Cu3TeS3Cl (space group R3m) (+1% isotropic strain within the (11-20) plane) was studied in DFT (PBE) (remark: doubtful), where its mean electronic relative permittivity equals 10.21 and its long-wavelength refractive index (mean over directions) equals 3.195.

Within DFT (PBEsol), LaNiIn2 (space group Cmmm) is found to have a formation energy of -0.45 eV/atom.

Within PET-OMat-S+D3(BJ) (machine-learned potential), MoSeS (molybdenum sulfoselenide) (space group P-3m1) (-1.6% isotropic strain within the (0001) plane) is found to have an energy relative to the unstrained cell of 7.154 meV/atom and a mean in-plane stress, positive in tension of -3.975 GPa.

Au4Li (space group R-3m) (-1% isotropic strain within the (0001) plane) was studied in SevenNet-l3i5 (machine-learned potential), where its volume equals 17.3 Å³/atom.

KCdSb (space group P4/nmm) (+1% biaxial strain in the (001) plane) was studied in PET-OMat-S (machine-learned potential), where its lowest optical phonon at the zone centre (negative if imaginary) equals 41.86 cm⁻¹.

A nanosheet of ZnLu2S4 was studied in hybrid DFT (HSE06) (remark: doubtful), where its electron affinity equals 6.29 eV.

Within DFT (PBE), SiSe2 (silicon(IV) selenide) (space group Pa-3) is found to have a density of states within about 0.4 eV of the Fermi level of 0.406 states/eV per atom.

InAl3P4 (space group Pm) (at 0.5 GPa) was studied in DFT (PBEsol), where its lattice constant a equals 6.444 Å, its lattice constant b equals 3.920 Å, its lattice constant c equals 6.792 Å, its density equals 3.094 g/cm³, its mean distance to the nearest neighbour equals 2.378 Å and its shortest distance from P to its first shell of neighbours equals 2.332 Å.

Within GFN1-xTB (tight binding), 3C-SiC (space group F-43m) is found to have an energy relative to the Imm2 structure of -475.4 meV/atom.

Within SCAN, a nanosheet of SnO (tin(II) oxide) (lattice fixed to that of CdO) is found to have an ionization potential of 5.60 eV.

Within DFT (PBEsol), HfAlN (space group Pmn21) is found to have a density of 9.365 g/cm³, a mean distance to the nearest neighbour of 2.074 Å, a lattice constant a of 3.056 Å, a lattice constant b of 5.132 Å, a lattice constant c of 4.963 Å and a mean distance from the Al site to its 3 nearest neighbours of 1.976 Å.

Ag2SiO3 (space group Cmcm) was studied in DFT (PBE), where its electron effective mass equals 0.61 m_e.

Cu2BiSb (space group P-6m2) was studied in PET-OMAD-S (machine-learned potential), where its lowest optical phonon at the zone centre (negative if imaginary) equals 79.33 cm⁻¹.

CdCl2-type cobaltous chloride (under uniaxial strain of +1.6% in the [11-20] direction) was studied in vdW-DF-C09, where its magnetic moment equals 1.00 μB/atom.

perovskite potassium zinc trifluoride (lattice fixed to that of KNiF3) was studied in MACE-MPA-0 (machine-learned potential), where its highest zone-centre vibration of the computed cell equals 529.2 cm⁻¹.

SbGaAs2 (space group Cm) was studied in DFT-LDA, where its volume equals 24.9 Å³/atom.

Within DFT (PBE), LaMn4C4 (space group P42/n) is found to have a magnetic moment of 0.10 μB/atom.

Within DFT (PBEsol), Zr2InC MAX phase (space group P63/mmc) is found to have a volume of 17.9 Å³/atom.

In2GeSiO7 (space group Cm) was studied in DFT (r2SCAN), where its formation energy equals -2.17 eV/atom.

Within GW (G0W0@PBEsol), zincblende silver monochloride is found to have a computed band gap of 2.59 eV. When AgCl (rock-salt, Fm-3m) is measured, the band gap is 3.2 eV (300 K, indirect).

Ta3VO8 (space group P2/m) (+2% biaxial strain parallel to (001), zero out-of-plane strain) was studied in DFT (r2SCAN), where its magnetic moment equals 0.28 μB/atom.

PbSb (space group P4/mmm) was studied in DFT (PBEsol) (remark: doubtful), where its density of states within about 0.2 eV of the Fermi level equals 0.617 states/eV per atom and its mean Fermi velocity equals 11.26 10⁵ m/s.

Hf2SSeTe2 (space group P3m1) was studied in rev-vdW-DF2, where its density of states within about 0.2 eV of the Fermi level equals 0.199 states/eV per atom.

In2SbF (space group P-6m2) was studied in DFT-LDA, where its formation energy equals -0.71 eV/atom.